When InAlP$_{2}$Se$_{8}$ (P222) is calculated with r2SCAN (remark: signs depend on the cell's orientation), the d$_{14}$ (SHG) is 10.7 pm/V.
When wurtzite CdTe (P6$_{3}$mc) is calculated with r2SCAN, the electron-phonon contribution to the band gap temperature coefficient at room temperature (fixed lattice) is -0.34 meV/K, the zero-point vibrational correction to the bandgap without lattice expansion is -34 meV and the constant-volume vibrational band-gap renormalisation at room temperature is -121 meV.